We ran PBEsol on URhSn (space group P-62m) and found that its magnetic moment per atom is 0.7 μB/atom. When cubic Zr2Mn6B (space group Fm-3m, No. 225) is calculated with N12, the magnetic moment per atom is 1.1 μB/atom. When monoclinic Fe9Al2Ga (space group C2/m, No. 12) (Immm-type ordering) is calculated with HSE06 (remark: doubtful: the cells may be in different spin or electronic states, so their differences needn't come from the stated change), the magnetic moment per atom is 2.0 μB/atom. When rhombohedral LaCrH6 (space group R-3m, No. 166) is calculated with PBEsol (remark: not the ground state), the magnetic moment per atom is 0.4 μB/atom.